compound	system	theory	remark	segregation energy at the most stable site, relative to a substitutional site in bulk NiAl (negative = favorable segregation) [eV]
molybdenum substituted for nickel at the coincidence-site-lattice (CSL) interface of NiAl(110) and Ru(0001)	one solute atom per 0.93 nm², matched at 8:15 surface cells, rotated by 30°, Ru strained by -0.2% and -2.2%	PBEsol	not checked against measurements; an idealized interface, with no sites tried inside the Ru	-0.69